DFT results

| Crystal | Symmetry | Case | Method | Remark | Defect formation enthalpy ΔHf [eV] |
|---|---|---|---|---|---|
| MgCdZn₄O₆ | Pm | neutral oxygen vacancy (V_{O}) (site 6 of 6), 24-atom cell, from the pure elements | r2SCAN+D3(BJ)-ATM | - | 3.5 |
| HfTiWGe₆ | P2 | neutral germanium vacancy (V_{Ge}) (next to 5 Ge, 1 Hf, 1 Ti and 3 W), 36-atom cell, from the pure elements | SevenNet-l3i5 (machine-learned potential) | - | 0.4 |
| ZnTiF₆ | P3̄1c | neutral titanium vacancy (V_{Ti}), 48-atom cell, from the pure elements | PET-OMat-S (machine-learned potential) | - | 19.9 |
| RuCu₄Al₅ | Cm | neutral copper vacancy (V_{Cu}) (next to 6 Al, 3 Cu and 1 Ru), 30-atom cell, from the pure elements | optB88-vdW | doubtful: it includes the strain energy of another functional's geometry | 1.1 |
| MgPt₆Bi | P4/mmm | neutral bismuth vacancy (V_{Bi}), 32-atom cell, from the pure elements | DFT (r2SCAN) | - | 1.4 |
| SrNi₂V₂O₈ | R3̄ | neutral vanadium vacancy (Vac_{V}), 52-atom cell, from the pure elements | DFT (PBEsol) | doubtful | 9.9 |
| MgScPdNi | F4̄3m | neutral palladium vacancy (V_{Pd}), 32-atom cell, from the pure elements | DFT (LDA) | doubtful: it includes the strain energy of another functional's geometry | 2.0 |
| Ca₂La₄As₃N₂ | I4/mmm | neutral arsenic vacancy (V_{As}) (8-fold site), 33-atom cell, from the pure elements | hybrid DFT (HSE06) | doubtful: it includes the strain energy of another functional's geometry | 4.3 |
| Bi₂Sb₄SeTe₈ | - | neutral selenium-on-antimony antisite (Se_{Sb}) (site 3 of 4) in a sheet, 30-atom cell, from the pure elements | DFT (r2SCAN) | - | 1.2 |
| Ba2PdCuAl6 | R-3m | neutral Cu vacancy, 40-atom cell, from the pure elements | DFT (PBEsol) | - | 1.6 |
| InGaAl₅P₇ | R3m | neutral phosphorus vacancy (V_{P}) (site 5 of 7), 42-atom cell, from the pure elements | DFT (PBEsol) | - | 4.0 |
| La₈Ge₅As | I4̄ | neutral germanium vacancy (V_{Ge}) (site 2 of 2), 28-atom cell, from the pure elements | DFT (r2SCAN) | - | 3.1 |
| Mg₂RhBiO₆ | R3 | neutral bismuth vacancy (V_{Bi}), 40-atom cell, from the pure elements | DFT (r2SCAN) | - | 6.3 |
| Y₄RuIr₂ | R3̄m | neutral yttrium vacancy (V_{Y}) (7-fold site), 28-atom cell, from the pure elements | hybrid DFT (HSE06) | doubtful: it includes the strain energy of another functional's geometry | 4.4 |
| Mn₂Ni₅Ge | Pbam | neutral nickel-on-germanium antisite (Ni_{Ge}), 32-atom cell, from the pure elements | DFT (PBEsol) | - | 0.5 |
| Ga₂Al₃PAs₄ | R3m | neutral aluminum-on-phosphorus antisite (Al_{P}), 70-atom cell, from the pure elements | DFT (r2SCAN) | - | 3.3 |
| TaNiGe | P6̄2m | neutral nickel-on-tantalum antisite (Ni_{Ta}), 27-atom cell, from the pure elements | DFT (r2SCAN) | - | 0.5 |
| Rh₂Pt | Pnma | neutral rhodium-on-platinum antisite (Rh_{Pt}), 24-atom cell, Rh-rich | hybrid DFT (HSE06) | doubtful: it includes the strain energy of another functional's geometry | 0.0 |
| Ti3GaN2 | P63/mmc | neutral Ga vacancy, 48-atom cell, from the pure elements | DFT (PBEsol) | - | 3.0 |
| HfMnIr₂ | Pmmm | neutral iridium vacancy (V_{Ir}) (site 2 of 2), 32-atom cell, from the pure elements | DFT (r2SCAN) | - | 2.5 |
| TiIrAl₅ | P4/mmm | neutral titanium-on-aluminum antisite (Ti_{Al}) (11-fold site), 28-atom cell, from the pure elements | TPSS | doubtful: it includes the strain energy of another functional's geometry | 0.2 |
| Pb₄SnS₄Se | C2/m | neutral tin-on-lead antisite (Sn_{Pb}) (next to 6 S), 30-atom cell, from the pure elements | DFT (PBEsol) | - | 0.2 |
| In₄BiTe₃ | I4/mmm | neutral indium vacancy (V_{In}) (next to 1 Bi and 5 Te), 32-atom cell, from the pure elements | DFT (PBEsol) | - | 0.7 |
| Hf₃AuN | Pm3̄m | neutral gold-on-hafnium antisite (Au_{Hf}), 40-atom cell, from the pure elements | DFT (r2SCAN) | - | 2.5 |